DFT results

1. amorphous Ga-Zn mixed oxide with a molar Ga-to-Zn ratio of 2:1, O atom (bonded to 2 Ga and 1 Zn at 1.82 to 2.04 Å), defect-free quenched configuration #6: HSE06 on r²SCAN geometries (remark: such values missed their lab check; a learned potential made the glass) quadrupole coupling C_Q of ¹⁷O 5.27 MHz
2. amorphous Ga-Zn mixed oxide with a molar Ga-to-Zn ratio of 1:1, O atom (bonded to 2 Ga and 2 Zn at 1.85 to 2.18 Å), defect-free quenched configuration #6: r2SCAN meta-GGA (remark: such values missed their lab check; a learned potential made the glass) quadrupole coupling C_Q of ¹⁷O 2.30 MHz, field-gradient asymmetry η 0.27
3. amorphous In-Ga-Zn oxide (In:Ga:Zn = 1:4:1), O atom (bonded to 3 Ga; 3.65 Å from the defect) at interstitial H (charge +1; as a hydroxyl; nearest metals Zn at 2.5 Å, Ga at 2.5 Å, Ga at 2.6 Å, Zn at 2.6 Å and Ga at 2.7 Å): r2SCAN meta-GGA (remark: such values missed their lab check; a learned potential made the glass) quadrupole coupling C_Q of ¹⁷O 4.77 MHz, field-gradient asymmetry η 0.74
4. amorphous In-Zn oxide (In:Zn = 2:1), O atom (bonded to 1 In and 3 Zn at 2.01 to 2.11 Å), defect-free, quenched sample 6: r2SCAN meta-GGA (remark: such values missed their lab check; a learned potential made the glass) quadrupole coupling C_Q of ¹⁷O -3.06 MHz, field-gradient asymmetry η 0.31
5. a-InGaZnO (In:Ga:Zn = 4:1:1), O atom (bonded to 2 In and 1 Ga; 3.92 Å from the defect) at an O vacancy (charge 0; the missing O was bonded to 4 In; nearest metals In at 1.8 Å, In at 2.0 Å, In at 2.4 Å, In at 2.7 Å and In at 3.6 Å): HSE06 on r²SCAN geometries (remark: such values missed their lab check; a learned potential made the glass; it may ionize in a larger cell) quadrupole coupling C_Q of ¹⁷O 3.97 MHz
6. amorphous In-Ga oxide (In:Ga = 1:5), O atom (bonded to 1 In and 2 Ga; 2.69 Å from the defect) at an O vacancy holding one H (charge +1; as H on metal; the missing O was bonded to 3 Ga; nearest metals Ga at 1.9 Å, Ga at 2.2 Å, Ga at 2.5 Å, Ga at 3.4 Å and Ga at 3.4 Å): LAK on r²SCAN geometries (remark: such values missed their lab check; a learned potential made the glass; includes a lasting rearrangement of the glass) quadrupole coupling C_Q of ¹⁷O 3.31 MHz
7. a-InGaZnO (In:Ga:Zn = 3:1:1), O atom (bonded to 3 In and 1 Zn; 3.00 Å from the defect) at an O vacancy holding one H (charge -1; as H on metal; the missing O was bonded to 2 In and 1 Ga; nearest metals In at 2.0 Å, Ga at 2.2 Å, In at 2.3 Å, In at 3.4 Å and Ga at 3.6 Å): r2SCAN meta-GGA (remark: such values missed their lab check; a learned potential made the glass; metals trap two of the electrons, and in HSE06 such forms are almost never as stable as charge +1; the sign means little, as η is near 1) quadrupole coupling C_Q of ¹⁷O -3.73 MHz, field-gradient asymmetry η 0.98
8. amorphous In-Ga mixed oxide with a molar In-to-Ga ratio of 2:1, O atom (bonded to 3 In and 1 Ga; 2.72 Å from the defect) at interstitial H (charge -1; as H on metal; nearest metals Ga at 1.6 Å, In at 2.1 Å, Ga at 3.0 Å, Ga at 3.1 Å and Ga at 3.4 Å): LAK on r²SCAN geometries (remark: such values missed their lab check; a learned potential made the glass; usually not the lowest form at this charge; the sign means little, as η is near 1) quadrupole coupling C_Q of ¹⁷O 1.74 MHz